formula & symmetry & method & total magnetic moment per atom [μB per atom] \\
\hline
Bi2ThO5 & R-3m & r²SCAN & 0.00 \\
CaI$_{2}$ & P$\bar{3}$m1 & r²SCAN+rVV10 & 0.00 \\
LiAcTe2 & P3m1 & r²SCAN+rVV10 & 0.00 \\
RbCu$_{4}$S$_{3}$ & P4/mmm & r²SCAN & 0.00 \\
CuAlSiSe$_{4}$ & I$\bar{4}$ & r²SCAN+rVV10 & 0.00 \\
HfAlB4 & P6/mmm & r²SCAN & 0.00 \\
NaNi$_{2}$MnO$_{6}$ & C2 & r²SCAN & 0.00 \\
Sc2Zr3IrPt2 & Ama2 & r²SCAN & 0.00 \\